NaBH4 (P42/nmc) by PET-MAD corrected by r2SCAN, by classical dynamics => Arrhenius barrier E$_{act}$ for Na diffusion at a vacancy fraction of 2% on Na sites, by MD with a DFT-corrected force field 0.49 eV